formula, functional, dω/dP of the highest-frequency phonon [cm-1/GPa], Grüneisen parameter of the highest-frequency mode, smallest Gruneisen parameter of phonon modes at 50 cm-1 and above, bulk modulus [GPa]
laitakarite (Bi4Se3), r2SCAN+rVV10, 1.6, 0.30, 0.2, 35